| compound | system | theory | remark | ε̄_d(min) − EV of the Re d level in the conduction band, minority spin [eV] | minority-spin Re d conduction-band level bottom above the VBM [eV] | minority-spin Re d CB-resonance top, E − E_VBM [eV] | degree of filling of the minority-spin rhenium d impurity level lying in the conduction band [%] | percentage of the minority-spin Re d level in the conduction band residing on the Re atom [%] |
|---|---|---|---|---|---|---|---|---|
| In2O3 (Ia-3) with Re on 3.12% of the In sites (9.5×10²⁰ cm⁻³) | periodic array of neutral dopants, site beside 6 O, at the undoped r2SCAN lattice, site symmetry -3, no spin-orbit coupling | HSE06 on r2SCAN geometries | not checked against measurements | 4.98 | 4.80 | 5.29 | 0.0 | 47 |